Computed values

At the ωB97M(2)//PBE0-D3(BJ) level, the gas-phase reaction AlH3(AsH3) → AlH3 + AsH3 (remark: this method missed its lab check) shows a bond dissociation enthalpy at 298 K of 43.8 kJ/mol.

According to PBE0-D3(BJ), the gas-phase reaction Ga(NEt2) → Ga + NEt2 (remark: not checked against measurements) has a bond dissociation enthalpy at 298 K of 290.8 kJ/mol and a reaction entropy at 298 K and 1 bar of 136 J/(mol K).

According to CCSD(T)//PBE0-D3(BJ), the gas-phase reaction HfH(OMe)3 → HfH(OMe)2 + OMe (remark: not checked against measurements) has a bond dissociation enthalpy at 298 K of 531.4 kJ/mol.

At the ωB97M(2)//PBE0-D3(BJ) level, the gas-phase reaction Ti(NMe2)2(OH)2 → Ti(NMe2)2(OH) + OH (remark: not checked against measurements) shows a bond dissociation enthalpy at 298 K of 473.2 kJ/mol.

According to r²SCAN-D4//PBE0-D3(BJ), the gas-phase reaction WF6(NHMe2) → WF6 + HNMe2 (remark: this method missed its lab check) has a bond dissociation enthalpy at 298 K of 66.5 kJ/mol.

At the CCSD(T)//PBE0-D3(BJ) level, the gas-phase reaction AlMe2Cl(NH3) → AlMe2Cl + NH3 shows a bond dissociation enthalpy at 298 K of 113.5 kJ/mol.

According to PBE0-D3(BJ), the gas-phase reaction SiCpMe3 → SiCpMe2 + Me has a bond dissociation enthalpy at 298 K of 370.9 kJ/mol and a reaction entropy at 298 K and 1 bar of 169 J/(mol K).

According to r²SCAN-D4//PBE0-D3(BJ), the gas-phase reaction TiCl3(NCO) → TiCl3 + NCO (remark: not checked against measurements) has a bond dissociation enthalpy at 298 K of 407.6 kJ/mol.

At the r²SCAN-D4//PBE0-D3(BJ) level, the gas-phase reaction TaI → Ta + I (remark: spin-orbit coupling is treated only roughly; a ground state's spin is unsure) shows a bond dissociation enthalpy at 298 K of 286.6 kJ/mol.

According to ωB97M-V//PBE0-D3(BJ), the gas-phase reaction Zr(CH2tBu)Cl3 → ZrCl3 + CH2tBu (remark: not checked against measurements) has a bond dissociation enthalpy at 298 K of 281.6 kJ/mol, a Gibbs energy of reaction at 298 K and 1 bar of 226 kJ/mol, a Gibbs energy of reaction at 500 K and 1 bar of 187 kJ/mol and a Gibbs energy of reaction at 700 K and 1 bar of 147 kJ/mol.

According to CCSD(T)//PBE0-D3(BJ), the gas-phase reaction WOF4(OMe2) → WOF4 + Me2O has a bond dissociation enthalpy at 298 K of 94.0 kJ/mol.

According to ωB97M(2)//PBE0-D3(BJ), the gas-phase reaction TiF3(OH) → TiF2(OH) + F has a bond dissociation enthalpy at 298 K of 553.4 kJ/mol.

At the PBE0-D3(BJ) level, the gas-phase reaction CuCl(C2Me2) → CuCl + butyne (C2Me2: 2-butyne, butyne: 2-butyne) (remark: this method missed its lab check) shows a bond dissociation enthalpy at 298 K of 173.0 kJ/mol and a reaction entropy at 298 K and 1 bar of 139 J/(mol K).

At the CCSD(T)//PBE0-D3(BJ) level, the gas-phase reaction Ir(iPr-amd)(chd) → Ir(chd) + iPr-amd (chd: 1,3-cyclohexadiene, iPr-amd: N,N'-diisopropylacetamidinato) (remark: not checked against measurements) shows a bond dissociation enthalpy at 298 K of 497.4 kJ/mol.

At the ωB97M-V//PBE0-D3(BJ) level, the gas-phase reaction HfCl4(AsH3) → HfCl4 + AsH3 (remark: not checked against measurements) shows a bond dissociation enthalpy at 298 K of 27.9 kJ/mol, a Gibbs energy of reaction at 298 K and 1 bar of -12 kJ/mol, a Gibbs energy of reaction at 500 K and 1 bar of -40 kJ/mol and a Gibbs energy of reaction at 700 K and 1 bar of -68 kJ/mol.

According to ωB97M-V//PBE0-D3(BJ), the gas-phase reaction IrI4 → IrI3 + I (remark: not checked against measurements; unsure, as CCSD(T) disagrees; a ground state's spin is unsure) has a bond dissociation enthalpy at 298 K of 136.0 kJ/mol, a Gibbs energy of reaction at 298 K and 1 bar of 97 kJ/mol, a Gibbs energy of reaction at 500 K and 1 bar of 69 kJ/mol and a Gibbs energy of reaction at 700 K and 1 bar of 40 kJ/mol.